Computed values

clean (110) surface of tungsten, reaction Hf(NMe2)4 → C8H23HfN4* + H* (by C-H scission; Hf(NMe2)4 = tetrakis(dimethylamido)hafnium) at a full inhibitor layer of benzotriazole (bound by benzotriazole → C6H5N3*; 2.0 per nm²), less one molecule per cell,, surface cell area 1.48 nm², p = 10 Pa by transition-state theory on r²SCAN+rVV10 (remark: not checked against measurements; with estimated vibrations) → Arrhenius activation energy of the reaction from the adsorbed state (250 °C) 0.44 eV, log10 of the prefactor of the reaction from the adsorbed state in s⁻¹ (250 °C) 13.1, log10 of the rate constant of the reaction from the adsorbed state in s⁻¹ (250 °C) 8.9, log10 of the reverse rate constant in s⁻¹ (250 °C) 1.1, log10 of the reaction probability per collision (250 °C) 0.0
CH3N(CH3)CH2C(CH3)O adsorbed on the (010) surface of NiSi with mixed Ni/Si termination (lattice parameters b < a < c) by RPBE//rev-vdW-DF2 (remark: the same calculation in rev-vdW-DF2 missed its lab check) → adsorption energy (negative if bound) -1.17 eV, formation energy (against CH4(g), H2O(g), NH3(g) and H2(g)) 5.20 eV
wurtzite AlN (P63mc), interstitial Zn, neutral, 1e20 defects/cm³ by r²SCAN + T-matrix and Boltzmann transport (remark: this method missed its lab check) → mean phonon-defect scattering rate (2 THz) 2.4 ns⁻¹, mean phonon-defect scattering rate (3 THz) 30 ns⁻¹, mean phonon-defect scattering rate (4 THz) 180 ns⁻¹, mean phonon-defect scattering rate (6 THz) 160 ns⁻¹, mean phonon-defect scattering rate (8 THz) 150 ns⁻¹, mean phonon-defect scattering rate (12 THz) 180 ns⁻¹
ZnInGaO4 (IGZO) (R3m), beryllium on the indium site (BeIn), ordered approximant, charge state q = -1, with Be off-centering, 1 x 10^20 defects per cm³, electron–phonon scattering not included, orientational average by PBEsol (partly with r²SCAN force constants) + T-matrix and Boltzmann transport (remark: the same calculation in r2SCAN missed its lab check on dopants that give free carriers; the defect's scattering is probably a little low; the real, disordered material conducts heat much less well) → lattice thermal conductivity at 300 K (with only the defect's force-constant change) 18.3 W/(m K)
short-circuited Ag(110)/wurtzite AlN(0001)/Ag(110) capacitor, 8 cation layers, fcc silver pseudomorphic to the film, single ferroelectric domain, abrupt junctions by LDA on r²SCAN+rVV10 geometries (remark: not checked against measurements; the electrode is strained by up to 7.0%; an electrode reconstructed) → out-of-plane electric field in the film (negative if it opposes the polarization) -7.5 MV/cm
a-HfO2 (6.7 OH/nm²), tetrakis(dimethylamido)hafnium adsorbed on a full inhibitor layer of ethanol (bound by EtOH + OH* → C2H5O* + H2O; 5.9 per nm²), less one molecule per cell,, surface cell area 1.19 nm², p = 10 Pa by transition-state theory on ωB97M-V//r²SCAN+rVV10 (remark: not checked against measurements; one patch of a glass that a learned potential made; with estimated vibrations) → log10 of the equilibrium fractional coverage by the intact molecule, ignoring reactions (250 °C) -6.8
Si(100)(2×1) with two Cl atoms per dimer (one on each Si), etch step (*Si)2(*SiCl)Si• + CHF3(g) → (*Si)2(*SiCl)SiF + CHF2(g) (the dangling bond taking F from CHF3), simulation cell of 1.18 nm² by RPBE//r²SCAN+rVV10 (remark: r2SCAN+rVV10 missed its lab check on barriers; semilocal DFT tends to lower or remove radicals' barriers) → activation barrier (from the adsorbed state) 0.92 eV, transition-state energy (relative to the separated reactants) 1.03 eV, reverse barrier (from the adsorbed products) 1.16 eV, overall barrier (largest rise from any state to a later one, desorption included) 1.03 eV
gaseous SnHCl3, name: trichlorohydridotin by PBE0-D3(BJ)//ωB97X-D3(BJ) (remark: not checked against measurements) → vertical ionization energy 11.37 eV, adiabatic ionization energy 10.78 eV, vertical electron affinity 0.54 eV, adiabatic electron affinity 1.92 eV, anion vertical detachment energy 3.24 eV